First-principles data

[DFT (r2SCAN)] cesium germanium bromide (space group Cmc2_1): density = 3.83 g/cm3, energy above the convex hull of competing phases = 21 meV/atom, E_coh per atom = 2.93 eV atom⁻¹